Task: estimate the SCAN result for SnSi5 [P3m1, #156] (+3% biaxial strain in (0001), no Poisson relaxation).
Answer: ΔE vs. the undeformed cell 25.69 meV per atom and average in-plane stress (tensile positive) 5.754 GPa

Q: What does WC give for LaAgMgIn4 [P4/mmm, #123]?
A: The wavenumber of the lowest-lying optical phonon at the Brillouin zone centre (negative if imaginary) is 56.72 cm^-1.

Q: What does r²SCAN give for wurtzite-kesterite Ag2ZnSiS4 (biaxially strained by +1.5% in the (010) plane)?
A: The ΔE vs. the undeformed cell is 2.769 meV per atom and the average in-plane stress (tensile positive) is 1.413 GPa.

Q: What does HSE give for W2Ge [P-3m1, #164]?
A: The density of states within about 0.2 eV of the Fermi energy is 0.408 states/eV per atom and the avg. Fermi velocity vF is 7.762 10⁵ m/s.

Q: What does r²SCAN give for β-TeO3 (under 6 GPa pressure) (remark: without LO-TO splitting)?
A: The maximum zone-center phonon frequency (no LO-TO splitting) is 883 cm^-1.

Q: What does GGA-PBEsol give for Sc3PtZn3Si2 [P-62m, #189] (remark: without LO-TO splitting)?
A: The maximum zone-center phonon frequency (no LO-TO splitting) is 326 cm^-1.

Task: estimate the HSE12s result for Ta2V4CN2 [C2, #5].
Answer: density of states within about 0.2 eV of the Fermi energy 0.326 states/eV per atom

Task: estimate the GGA-PBEsol result for Rb3ClBr2 [P-3m1, #164] (under 0.5 GPa pressure).
Answer: calculated Eg^dir 4.399 eV

Task: estimate the r²SCAN result for ScPO4 [Cmmm, #65].
Answer: wavenumber of the lowest-lying optical phonon at the Brillouin zone centre (negative if imaginary) 133.9 cm^-1

Q: What does GGA-PBEsol give for Mg2Hg3Se3Te2 [R3m] (+3% biaxial strain in the (0001) plane, other dimensions held)?
A: The wavenumber of the lowest-lying optical phonon at the Brillouin zone centre (negative if imaginary) is 18.01 cm^-1.

Task: estimate the rev-vdW-DF2 result for V2BC [Amm2, #38].
Answer: density of states within about 0.2 eV of the Fermi energy 0.517 states/eV per atom and avg. Fermi velocity vF 3.878 10⁵ m/s

Q: What does GGA-PBEsol give for TiAgZnIn [Cmm2, #35]?
A: The density of states within about 0.4 eV of the Fermi energy is 0.582 states/eV per atom.